DFT results

Q: What does r²SCAN+D3(BJ)-ATM give for a sheet of In5GaSe3S3 in Cm (2 layers)?
A: The theoretical Eg is 1.6 eV.